NO adsorbate layer on the Si termination of TiSi(210) (axis convention b < c < a), 0.97 nm² cell / rev-vdW-DF2 / work function Φ at 1.0 nm⁻² 4.99 eV / Δq_Bader per adsorbate (mean, negative for electron gain) at 1.0 nm⁻² -1.70 e / work function Φ at 2.1 nm⁻² 5.32 eV / Δq_Bader per adsorbate (mean, negative for electron gain) at 2.1 nm⁻² -1.68 e / work function Φ at 4.1 nm⁻² 5.97 eV / Δq_Bader per adsorbate (mean, negative for electron gain) at 4.1 nm⁻² -1.66 e
one Li atom on free-standing monolayer 1H-TaS2 with two S vacancies, one in each face and as close as they can be, where it lands, in a periodic sheet of 46 atoms / rev-vdW-DF2 / Φ (atom side) 5.39 eV
Ir (Fm-3m), unsupported (100) film with a thickness of 1.73 nm, made, 9 atomic layers / r²SCAN (remark: this method missed its lab check on elements' work functions) / workfunction ϕ 5.65 eV
RuAl (Pm-3m), unsupported Ø 1.56 nm nanowire with [111] axial orientation, made, 74 atoms per repeat, as Al37Ru37 / r²SCAN (remark: this method missed its lab check on elements' work functions; magnetic here, unlike the bulk, perhaps spuriously) / workfunction ϕ 4.67 eV
H adsorbed on clean Cu(111), coverage 1.5 nm⁻², 0.66 nm² cell / RPBE//r²SCAN+rVV10 (remark: r2SCAN+rVV10 missed its lab check on level shifts) / electronic work function 4.64 eV / Φ(modified) − Φ(unmodified) -0.02 eV
bare NiAl(110) following bromine adsorption, 4.3 × 10¹⁴ cm⁻² Br added, 0.92 nm² cell / rev-vdW-DF2//r²SCAN+rVV10 (remark: r2SCAN+rVV10 missed its lab check on level shifts) / electronic work function 4.49 eV / Φ(modified) − Φ(unmodified) -0.39 eV
Al (Fm-3m), unsupported (100) film with a thickness of 0.4 nm, made, 2 atomic layers / PBEsol on rescaled r²SCAN geometries (remark: this method missed its lab check on elements' work functions) / workfunction ϕ 4.48 eV
AlCl(ads) on Rh(211), 1.07 nm² cell / rev-vdW-DF2 / work function Φ at 13.1 nm⁻² 5.45 eV / Δq_Bader per adsorbate (mean, negative for electron gain) at 13.1 nm⁻² 1.15 e
CoSi (P213), unsupported (100) film with a thickness of 0.66 nm, made, 12 atomic layers, both faces Co/Si-terminated and cut 0.87 Å above the next Co/Si layer / RPBE on rescaled r²SCAN geometries (remark: this method missed its lab check on elements' work functions) / workfunction ϕ 4.43 eV
Br adsorbed on clean Mo(110), coverage 1.2 nm⁻², 0.84 nm² cell / RPBE//r²SCAN+rVV10 (remark: r2SCAN+rVV10 missed its lab check on level shifts) / electronic work function 4.27 eV / Φ(modified) − Φ(unmodified) -0.11 eV
Co (Fm-3m), unsupported (100) film with a thickness of 0.69 nm, made, 4 atomic layers / r²SCAN on rescaled PBEsol geometries (remark: this method missed its lab check on elements' work functions) / workfunction ϕ 4.32 eV
an adlayer of Cp on Ru(10-11), 1.59 nm² cell / rev-vdW-DF2 (remark: at best metastable in rev-vdW-DF2; a forced packing, past saturation) / work function Φ at 5.0 nm⁻² 4.21 eV / Δq_Bader per adsorbate (mean, negative for electron gain) at 5.0 nm⁻² -0.39 e
MoSi2 (I4/mmm), unsupported (110) film with a thickness of 0.68 nm, made, 3 atomic layers / RPBE on rescaled r²SCAN geometries (remark: this method missed its lab check on elements' work functions) / workfunction ϕ 4.06 eV
Pd2Si (P-62m), free-standing 0.56 nm diameter [0001] nanowire, 6 atoms per repeat, as Pd4Si2 / RPBE on rescaled r²SCAN geometries (remark: this method missed its lab check on elements' work functions; partly reconstructed from the ideal cut) / workfunction ϕ 3.86 eV
Pt (Fm-3m), unsupported (100) film with a thickness of 0.39 nm, made, 2 atomic layers / r²SCAN on rescaled PBEsol geometries (remark: this method missed its lab check on elements' work functions) / workfunction ϕ 5.80 eV
TaN (P-6m2), unsupported Ø 0.75 nm nanowire with [2-1-10] axial orientation, made, 12 atoms per repeat, as Ta6N6 / PBEsol on rescaled r²SCAN geometries (remark: this method missed its lab check on elements' work functions) / workfunction ϕ 4.53 eV